First-principles data

- amorphous SiO2 with 4.1 OH per nm², reaction O-H* + HfCl4 → O-HfCl3* + HCl at a full inhibitor layer of HCOOH (bound by HCOOH + OH* → CHO2* + H2O; 4.1 per nm²), less one molecule per cell,, 1.45 nm² cell, gas at 10 Pa: transition-state theory on optB88-vdW//r2SCAN+rVV10 (remark: not checked against measurements; one patch of a glass that a learned potential made; the slab has a lower form; with estimated vibrations) Arrhenius activation energy for reaction from the adsorbed state (250 °C) 0.54 eV, log10 of the surface reaction rate constant relative to the adsorbed state, k in s⁻¹, T = 250 °C 7.9, log10 of the rate constant of the reverse reaction in s⁻¹ at 250 °C 10.2, E$_{a}$ for desorption of the gaseous product (Arrhenius, 250 °C) 0.34 eV, decadic logarithm of the rate constant for release of the gaseous product from the surface in s⁻¹ at 250 °C 12.4, log10 of the reaction probability per surface collision at 250 °C -0.2
- a-Si$_{3}$N$_{4}$ surface bearing 4.3 NH$_{2}$ groups and 4.3 NH groups per nm², reaction Mo(CO)6 → Mo(CO)5* + CO at a full inhibitor layer of trichloro(propyl)silane (bound by Si(nPr)Cl3 + H* → SiC3H7Cl2* + HCl; 2.6 per nm²), 1.16 nm² surface unit cell, gas-phase pressure of 10 Pa: transition-state theory on optB88-vdW//r2SCAN+rVV10 (remark: not checked against measurements; its edge-sharing tetrahedra may be unusually reactive; one patch of a glass that a learned potential made; the slab has a lower form; with estimated vibrations) Arrhenius activation energy for reaction from the adsorbed state (250 °C) 2.42 eV, log10 of the surface reaction rate constant relative to the adsorbed state, k in s⁻¹, T = 250 °C -11.1, log10 of the rate constant of the reverse reaction in s⁻¹ at 250 °C 5.4, log10 of the reaction probability per surface collision at 250 °C -20.8